Computed values

r2SCAN+rVV10 run on 1L MoS2 in contact with Ru(10-10) finished: unrelaxed work of separation = 1.88 J/m², spacing = 2.18 Å, work function of the contact = 4.83 eV, change of vacuum level on adding the sheet = 0.155 eV
r2SCAN+rVV10 run on film of fcc Ag(100) on monoclinic Cu2SiS3(010) finished: shortest distance across = 2.49 Å, interface dipole = -0.822 eV
r2SCAN+rVV10 with HSE06 band edges run on monolayer LaOCl stacked on monolayer MoSeTe finished: electron barrier from the lower sheet into the upper = 1.22 eV
r2SCAN+rVV10 with HSE06 band edges run on orthorhombic CaTiO3(001)/cubic GaAs(110) heterointerface finished: valence offset (film less substrate) = -3.66 eV, conduction offset (film less substrate) = -1.04 eV